Simulation summary

## CaCrP2O7 (space group P-1), neutral O vacancy (site 1 of 7), 44-atom cell
DFT (PBEsol) results
remark: not the ground state
total magnetization of the cell: 16 Bohr magnetons
maximum atom-resolved spin moment: 3.196 Bohr magnetons

## MgGeN2 (space group I-42d), (110) surface, 5.0 Å film
DFT (PBEsol) results
EA: 3.70 eV